crystal; case; method; remark; Bader charge of C (ground state) [e]; Bader charge of C (with the core hole, counting its charge) [e]; adsorbate's gain of Bader electrons with the core hole (which overstates the charge transfer); range of the initial-state C 1s shifts over the like atoms (highest less lowest) [eV]
amorphous Al2O3 with 7.2 OH groups/nm²; "C atom (bonded to H, 2 C and Ru; one of 5 alike) of intact adsorbed RuCpEt(CO)2, coverage 0.90 per nm²"; r²SCAN on r²SCAN+rVV10 geometries; "one small patch, and a learned potential made the glass; the surface is metastable, as it has a lower form"; -0.12; -1.22; 0.06; 0.39